First-principles data

cubic ZnSe, point defect O_{Se} | r2SCAN | QTAIM charge of the O atom with the defect in the 0 charge state -1.26 e
a 3-atom Ir cluster on Si(100)-(2×1), with one NH2 and one H on each dimer, and every NH2 on the same side of the row, lowest form found, including any reaction with the surface | r2SCAN+rVV10 (remark: may include a change of the surface itself; an atom lies within the surface; it reacts with the surface, and a lower structure may well be missing) | closest Ir···Ir contact within the cluster 2.73 angstrom | minimum distance to surface H atoms 1.61 angstrom | cluster charge by Bader (QTAIM) partitioning -3.77 e | net spin magnetisation of the cluster by Hirshfeld partitioning 0.0 μB | cluster adhesion energy referenced to the unrelaxed gas-phase cluster in its supported shape (positive means bound) 13.74 eV
vacancy-compensated La-doped Pca2₁ ZrO2, La on 12.5% of cation sites and vacancies on 3.12% of O sites, (111) film at 0% biaxial strain, one quasi-random Zr28La4O62 cell | r2SCAN+rVV10 (remark: the polar phase is strongly distorted) | volume/cation 35.25 Å^3 | mean anion polar displacement (fluorite reference) 0.178 angstrom | σ∥ (mean in-plane stress, tensile positive) 0.4 GPa
rhombohedral GeTe, point defect Na_{Ge} | r2SCAN+rVV10 with HSE06 band edges + a hydrogenic model with r2SCAN's band mass (remark: spin-orbit coupling matters here, and is left out; this method missed its lab check) | trap level Et − Ev (-/0) 0.00 eV | trap depth Ec − Et (-/0) 0.72 eV
gaseous cyclo[C(O)CH2CHCHCHCHCHCH], 10 Pa in 100 Pa of N2 | unimolecular rate theory on ωB97M-V//PBE0-D3(BJ) (remark: this method missed its lab check on main-group rates; faster routes may be missing; a species has a lower, rearranged form) | log k upper limit (base 10, k in s⁻¹) for total one-step unimolecular decomposition at 100 °C -34.9 | log k upper limit (base 10, k in s⁻¹) for total one-step unimolecular decomposition at 200 °C -24.0 | log k upper limit (base 10, k in s⁻¹) for total one-step unimolecular decomposition at 300 °C -16.9 | log k upper limit (base 10, k in s⁻¹) for total one-step unimolecular decomposition at 400 °C -11.9 | minimum possible temperature for the overall single-step unimolecular decomposition rate to reach 0.01 s⁻¹ 755 °C
clean (-111)-oriented slab of monoclinic HfO2, reaction Hf* + Hacnac(g) → Hf(acnac)* + H* (on O) (acnac = 4-iminopent-2-en-2-olate) at a top Hf atom (originally bonded to 6 O), 1.31 nm² cell | r2SCAN+rVV10 (remark: not checked against measurements) | ligand-uptake reaction energy -2.60 eV
acetylacetone (enol) adsorbed on a free monolayer of MoS2, coverage 0.72 per nm², intact | RPA@PBEsol//r2SCAN+rVV10 (remark: not checked against measurements) | binding energy to the surface (negative if bound) -0.46 eV
amorphous InGaZnO4 (cooled at 270 K/ps), In atom (bonded to 6 O at 2.11 to 2.45 Å), defect-free, quenched sample 8 | LAK on r2SCAN geometries (remark: such values missed their lab check, which had only other elements; a learned potential made the glass) | QCC C_Q for In-115 -217 MHz
HI adsorbed on the Mo(110) surface precovered with 6.2 × 10^14 I atoms/cm², 1.12 nm² cell | optB88-vdW//rev-vdW-DF2 (remark: the same calculation in rev-vdW-DF2 missed its lab check on clean surfaces) | ΔE_ads (negative for stable adsorption) -0.28 eV
Al–Si co-doped polar o-phase Hf0.5Zr0.5O2 (Pca2_1) with Al on 6.25% and Si on 3.12% of cation sites, compensated by vacancies on 1.56% of O sites, stress-free, one quasi-random Zr15Hf14Al2SiO63 cell, uniform polarization reversal with oxygen crossing the cation planes, through Pbcm | r2SCAN+rVV10 (remark: the polar phase is strongly distorted) | mean anion travel with respect to the cation sublattice 0.854 angstrom | effective charge of an anion over its travel -2.01 e
gas-phase reaction Al(CH3CH(CH2)CH3)2(CH3) → AlH(CH3CH(CH2)CH3)(CH3) + CH3C(CH2)CH3 | r2SCAN-D4//PBE0-D3(BJ) (remark: the same calculation in ωB97M-V missed its lab check on main-group barriers; the saddle lies below the separated products) | one-step enthalpy of activation, 298 K 85.6 kJ mol⁻¹
asymmetric 43.2° grain boundary (5 -8 4)/(-10 -2 1) (Σ35) in fluorite NiSi2 | r2SCAN | circumradius of the largest empty Delaunay sphere through the nuclei 2.46 angstrom
CH3C(O)CHCHCHCH* + O* -> CH3C(O)CHCHCHC* + OH* on Ru (0001) | RPBE//rev-vdW-DF2 (remark: not checked against measurements) | reaction energy for separately adsorbed reactants and products 0.36 eV
zinc blende Ga0.75Sc0.25N with Gd on 2.08% of the cation sites, stress-free, one quasi-random Ga35Sc12GdN48 cell | PBEsol (remark: not checked against measurements) | ΔE relative to wurtzite 53.0 meV per formula unit
the gas-phase ligand exchange ZrF4 + Zn(C2H5)2 → Zr(C2H5)F3 + Zn(C2H5)F | ωB97X-D3(BJ) | distance between the newly bonded Zr and C atoms in the first product 2.19 angstrom | Mayer bond index for the Zr-C bond formed in the first product 0.98 | first product's Hirshfeld charge on zirconium 0.93 e | r_Zn–F (new bond in product 2) 1.76 angstrom | Mayer bond index for the Zn-F bond formed in the second product 0.79 | Zn Hirshfeld charge (product 2) 0.56 e
clean (111) surface of copper, reaction RuO4 → RuO3* + O* at a full inhibitor layer of (dimethylamino)dimethyl(octyl)silane (bound by SiMe2(nOct)(NMe2) → SiC12H28N* + ½ H2; 1.3 per nm²), 1.48 nm² cell | r2SCAN+rVV10 (remark: not checked against measurements) | ETS − E(separated reactants) -3.13 eV | activation energy from the adsorbed state 0.88 eV | ΔE‡ shift of the TS level by the inhibitor (inhibited − uninhibited, best site on each) -0.32 eV | energy change of reaction from isolated reactants to adsorbed products -3.23 eV
antipolar Pbca HfO2 co-doped with 6.25% Gd and 3.12% Si on the cation sublattice and charge-compensated by 1.56% vacancies on the O sublattice, stress-free, one quasi-random Hf29Gd2SiO63 cell | PBEsol (remark: not checked against measurements) | smallest pseudocubic lattice constant 5.015 angstrom | length of the middle pseudocubic axis 5.068 angstrom | length of the longest pseudocubic cell edge 5.218 angstrom
BaRu2Ge2 (space group #70), r2SCAN structure, axes a < b < c | r2SCAN + Boltzmann transport with a constant mean free path (remark: not checked against measurements) | three-axis-averaged transverse orbital Δρ/ρ(0) at Bℓ = 100 T nm (ℓ the mean free path) 2.9 % | three-axis-averaged transverse orbital Δρ/ρ(0) at Bℓ = 1000 T nm (ℓ the mean free path) 84 % | three-axis-averaged longitudinal orbital magnetoresistance at Bλ = 100 T·nm 1.6 % | three-axis-averaged longitudinal orbital magnetoresistance at Bλ = 1000 T·nm 37 %
the reaction Ta(CH3C(CH2)CH3)Br4* → TaBr4* + CH3C(CH2)CH3* on Al-terminated Al3Ta(110) | harmonic transition-state theory on RPBE//rev-vdW-DF2 | log10 kf(200 °C) in s⁻¹ 10.8 | log10 kf(300 °C) in s⁻¹ 11.2 | log10 kf(400 °C) in s⁻¹ 11.5 | log10 kb (s⁻¹ per site, unit coverages) at 300 °C -1.9
Si3Ge (space group P-4m2) in which As replaces 6.25% of the Ge atoms (7.5×10²⁰ cm⁻³), ordered alloy, periodic array of neutral dopants, at the undoped r2SCAN lattice, no spin-orbit coupling | r2SCAN (remark: the same calculation in HSE06 missed its lab check) | theoretical Eg(doped) − Eg(undoped), taken between host-like band edges -0.051 eV
C adatom overlayer on Rh(111), 1.01 nm² cell | r2SCAN+rVV10//rev-vdW-DF2 (remark: the slab's lower magnetic state isn't used) | adsorbate formation energy averaged over the layer, 11.9 nm⁻², with chemical potentials set by CH4(g) and H2(g) 2.59 eV
an isolated pair of neutral F and Re atoms, lowest electronic state found, spin-unrestricted | scalar-relativistic PBE0 (remark: unlike r2SCAN's) | excess of α over β electrons at an interatomic distance of 1.4 Å 4
gaseous CoH(chd)⁻, quartet, anion of: (1,3-cyclohexadiene)hydridocobalt | r2SCAN-D4//ωB97X-D3(BJ) (remark: the doublet is spin-contaminated, so the true gap may differ much; a ground state's spin is unsure) | electronic energy of the doublet relative to the quartet -0.15 eV
wurtzite-type AlN with gadolinium substituted on 33.3% of the cation sites, (0001) film at +2% biaxial strain, one quasi-random Al32Gd16N48 cell, single domain | r2SCAN (remark: the same calculation in r2SCAN+rVV10 missed its lab check) | d33,f along the film normal 9.53 pm/V
second transition state in the aqueous cleavage of the Ti-N bond of Ti(OH)3-NHTi(OH)3 (a cluster model of the oxidised surface of a nitride of Ti) by H2O2 (keeping its O-O bond), 3 further explicit waters, etchant at 1 mol/L, a path on which the metal first binds the new group; at this point: H transfer | B3LYP-D4/C-PCM | Ti-N bond distance (bond to the leaving group) 2.125 angstrom | absolute value of the imaginary frequency 433 1/cm
solid Mo(C5H4tBu)2H2, molecular crystal, space group P-1, 2 formula units per primitive cell | PBE0-D4//rev-vdW-DF2 (remark: the same calculation in rev-vdW-DF2 missed its lab check on differences between like compounds) | ΔE_sub (static, no vibrations) 103.5 kJ mol⁻¹ | sublimation enthalpy at 298 K, estimated as the static lattice energy magnitude minus 2RT 98.6 kJ mol⁻¹ | D4 London dispersion contribution to the sublimation energy (no vibrations) 117.8 kJ mol⁻¹
gas-phase reaction Ru(EtCp)Et(CO)2 + SiH4 → Ru(EtCp)H(CO)2 + SiH3Et | ωB97M(2)//PBE0-D3(BJ) (remark: not checked against measurements) | ΔH(298 K) of reaction -56.5 kJ mol⁻¹
amorphous Al2O3 with 7.2 OH groups/nm², surface O atom (bonded to 3 Al, and to Al of the adsorbate; 1.6 Å below the adsorbate-free surface's top heavy atom) beside reacted AlMe3 (split into C2H6Al (on O) and CH3 (on Al)), coverage 0.90 per nm² | r2SCAN ΔSCF on r2SCAN+rVV10 geometries (remark: its lab check passed, but had no case like this; one small patch, and a learned potential made the glass; the surface is metastable, as it has a lower form; other products may be lower) | O 1s XPS peak position on a binding-energy scale zeroed at the adsorbate-free surface's vacuum level and calibrated with one measured line 536.22 eV | ΔBE(O 1s) vs. the substrate peak 0.19 eV | initial-state part of BE(O 1s) − BE(substrate O 1s) 0.35 eV | final-state (screening) contribution to the O 1s binding energy shift from the substrate line -0.16 eV
one titanium atom on an unsupported, defect-free monolayer of GaSe | RPBE on r2SCAN+rVV10 geometries (remark: the same calculation in r2SCAN+rVV10 missed its lab check; the highest hop lies on one face, not in the crossing) | transition-state energy for penetration relative to the free atom -1.01 eV
gas-phase dissociation Mo(NtBu)Br2⁻ → MoBr2 + NtBu⁻ | ωB97M-V//ωB97X-D3(BJ) (remark: not checked against measurements; a ground state's spin is unsure) | dissociation energy (T = 0 K) 6.21 eV
a-InGaZnO (In:Ga:Zn = 2:1:1), O atom (bonded to 3 In; to 3 In and 1 Zn without the defect; 3.32 Å from the defect) at an O vacancy holding one H (charge -1; as H on metal; the missing O was bonded to 3 In and 1 Zn; nearest metals Zn at 1.8 Å, In at 2.2 Å, In at 2.7 Å, In at 2.8 Å and In at 3.4 Å) | HSE06 on r2SCAN geometries (remark: such values missed their lab check; a learned potential made the glass; it may ionize in a larger cell; metals trap two of the electrons, and in HSE06 such forms are almost never as stable as charge +1) | ¹⁷O C_Q 5.26 MHz
amorphous Ta2O5 with 4.7 OH/nm², reaction Hf(NO3)4 → Hf(NO3)3* + NO3* (with one of the surface's OH pulled off it and onto the Hf), 1.27 nm² cell, gas at 10 Pa | transition-state theory on HSE06-D3(BJ)//r2SCAN+rVV10 (remark: r2SCAN+rVV10 missed its lab check on sticking probabilities; one patch of a glass that a learned potential made; the product can fall back, so it assumes a further step that takes 1 s; the slab has a lower form; with estimated vibrations) | common logarithm of the net per-site reaction rate in s⁻¹ at 150 °C, competition from other reactions ignored -5.9 | common logarithm of the net per-site reaction rate in s⁻¹ at 250 °C, competition from other reactions ignored -4.7 | common logarithm of the net per-site reaction rate in s⁻¹ at 350 °C, competition from other reactions ignored -3.9 | common logarithm of the net per-site reaction rate in s⁻¹ at 450 °C, competition from other reactions ignored -3.6